DFT results

formula  space group  case  method  remark  result
baddeleyite-type hafnia  -  interstitial O (Oᵢ), net spin 1 μB at charge -1 and 0 μB at charge -2  DFT-r2SCAN  one charge is never the lowest (negative U)  offset ΔQ of the potential energy curve minima for charge states -1 and -2 4.23 amu^½ Å; maximum displacement of any atom between the q = -1 and q = -2 geometries 0.37 angstrom
diamond cubic silicon  Fd3̄m  pair made of a substitutional S impurity and an interstitial C atom (S_Si–Cᵢ), net spin 1 μB at charge +1 and 0 μB at charge 0  DFT-HSE06  the same atoms are lower as another defect  offset ΔQ of the potential energy curve minima for charge states +1 and 0 0.96 amu^½ Å; maximum displacement of any atom between the q = +1 and q = 0 geometries 0.07 angstrom
beta-silicon nitride  -  Sb on the Si site (SbSi), net spin 0 μB at charge -1 and 1 μB at charge -2  DFT-HSE06  it has rearranged away from the named sites  offset ΔQ of the potential energy curve minima for charge states -1 and -2 2.35 amu^½ Å; maximum displacement of any atom between the q = -1 and q = -2 geometries 0.18 angstrom